Simulation summary

At the DFT (PBEsol) level, the (001) surface of CrAsSe in P213 (12.1 Å film) shows a mean NN distance of 2.443 Å, a vertical distance between the film's topmost and bottommost nuclei of 10.41 Å and a min. internuclear distance of 2.406 Å.

At the DFT (LDA) level, ZrWGe in Pnma shows a DOS near EF (about ±0.4 eV) of 0.427 states/eV per atom.

According to DFT (PBEsol), TiTa2Ru4Al(11-20) surface in R-3m (film thickness 4.3 Å) has a DOS near EF (about ±0.2 eV) of 0.615 states/eV per atom.

According to DFT (PBEsol), the (001) surface of Cs2PdH2 in Pnnm (8.1 Å film) has an electron affinity (EA) of 1.38 eV.

According to DFT (r2SCAN), neutral Co(Sb) (site 2 of 3) in Co4AsSb3 in Pmm2 (32-site supercell) has a DOS near EF (about ±0.4 eV) of 0.686 states/eV per atom, a spin polarization near EF of -11.92 %, a total spin magnetic moment of the cell of 4.837 μB and a maximum atom-resolved spin moment of 2.176 μB.

At the DFT (LDA) level, a neutral V-on-Mo antisite in VMoMn4 in F-43m (24-atom cell, from the pure elements) (remark: doubtful: it includes the strain energy of another functional's geometry) shows a formation energy of 0.00 eV.

At the rVV10 level, Co4Se4Br3Cl in P1 (remark: doubtful: it relaxed to a cell whose proportions differ from the given one's by over 8%) shows a hole eff. mass (directional harmonic avg.) of 1.690 m_e, a Hill-averaged shear modulus GH of 19.76 GPa, an E_VRH of 50.69 GPa, a maximum zone-centre phonon frequency ω_max of the modelled cell of 280.7 cm^-1, an enthalpy of mixing ΔH_mix from the C2/m end members CoSeBr and CoSeCl of 1.988 meV per atom and a Hill-averaged Poisson ratio of 0.283.

According to DFT (r2SCAN), RbAuCdS2(001) surface in Pcca (film thickness 7.0 Å) has an E_surf of 0.48 J/m².

According to r²SCAN+SOC, CaMg2Ir in Cmcm has a DOS near EF (about ±0.4 eV) of 0.425 states/eV per atom.

According to DFT (PBEsol), LaRuCo2(11-20) surface in R3m (film thickness 4.1 Å) has a work function Φ of 3.93 eV.

At the DFT (PBEsol) level, the (100) surface of LaCoIrGe2 in I-4m2 (8.2 Å film) shows a work function Φ of 4.13 eV.

At the hybrid DFT (HSE06) level, Ga3Al3P2As4 in Pmm2 shows a computed largest energy gap near the Fermi level of 2.023 eV and a computed energy gap between occupied and unoccupied states of 2.023 eV.